Simulation summary

formula & symmetry & case & functional & remark & result \\
\hline
tetragonal SrHfO3 & I4/mcm & V substituting for Sr, 1 in 8 & PBEsol & - & total magnetic moment per cell 3 Bohr magnetons; maximum local spin moment 2.308 Bohr magnetons \\
F1 Fe1 O3 Te1 & P2$_{1}$/c & (0 0 1) surface, 12.3 Å film & r²SCAN+rVV10 & not the ground state & ionization energy 5.92 eV \\
O12 Se3 W1 & R$\bar{3}$ & - & PBEsol & - & ΔE$_{f}$ -0.78 eV/atom \\
Mg2SSe & Pmn21 & - & mBEEF & - & ΔE$_{f}$ -1.52 eV/atom \\
Co1 Ni5 Pd1 & R3m & - & PET-OMat-S (machine-learned potential) & - & arithmetic mean of the Voigt and Reuss shear moduli 86.00 GPa; VRH Young's modulus 225.1 GPa; single-crystal elastic constant C11 336.8 GPa; single-crystal elastic constant C12 139.5 GPa; single-crystal elastic constant C13 114.5 GPa; single-crystal elastic constant C33 355.8 GPa \\
Heusler ZrCu$_{2}$In & - & (1 1 0) surface, 9.0 Å film & SG4 & - & density of states within about 0.2 eV of the Fermi energy 0.507 states/eV per atom \\
Hf1 Se2 & R$\bar{3}$m & ultrathin sheet, 1 layer & rVV10 & - & conduction band minimum below the vacuum level 5.04 eV \\
Ga5 Pd1 & I4/mcm & palladium-site nickel, 1 in 4 & LDA & doubtful & density of states within about 0.4 eV of the Fermi energy 0.255 states/eV per atom \\
Hf1 Li2 Na2 O4 & C2/m & (0 0 1) surface, 12.2 Å film & PBEsol & doubtful: two programs disagree under PBEsol & conduction band minimum below the vacuum level 1.09 eV \\
Ir5 V1 & Cmmm & (1 0 0) surface, 7.6 Å film & vdW-DF-C09 & doubtful: it includes the strain energy of another functional's geometry & surface formation energy 3.99 J/m^2 \\
As1 Fe3 & P6$_{3}$/mmc & (0001) surface, 8.4 Å film & PBEsol & - & workfunction 4.66 eV \\
Cr1 Cu1 S2 & R3m & (11$\bar{2}$0) surface, 6.9 Å film & PBEsol & - & workfunction 4.86 eV \\